Simulation summary

We ran r2SCAN+rVV10 on Li2HgSnTe4 (I-42m) (temperature: 300) and found that its lattice thermal conductivity in its best direction at 300 K by the Boltzmann equation in r2SCAN is 1.57 W/(m K), its mean lattice thermal conductivity with one isotope of each element at 300 K by the Boltzmann equation in r2SCAN is 1.37 W/(m K), its share of the heat-carrying phonons' scattering that is by four-phonon collisions at 300 K by the Boltzmann equation in r2SCAN is 30.8 %, its free path beyond which half of the heat is carried at 300 K by the Boltzmann equation in r2SCAN is 28.9 nm, its lattice thermal conductivity along a at 300 K by the Boltzmann equation in r2SCAN is 1.57 W/(m K) and its lattice thermal conductivity along b at 300 K by the Boltzmann equation in r2SCAN is 1.57 W/(m K). When PtBe5 intermetallic (F-43m) is calculated with HSE06, the calculated band gap is 0.33 eV. We ran r2SCAN, from the optical spectrum on Hf3C2Cl2 (R-3m) and found that its plasma energy of the free electrons is 3.68 eV. When La9Sc7O24 (P-1) is calculated with r2SCAN, the net moment is 0.00 μB per atom.